crystal	symmetry	system	functional	result
trigonal gold monoiodide	P-3m1	-	r2SCAN+rVV10	computed direct band gap 0.743 eV
SiN2	Pa-3	+2% uniaxial strain along [111]	DFT (PBEsol)	softest optical mode frequency at q = 0 (negative if unstable) 396.9 cm-1; one-third of the trace of the high-frequency dielectric tensor 5.642; n$_∞$ (orientational average) 2.375; birefringence Δn (n$_e$ − n$_o$) 0.030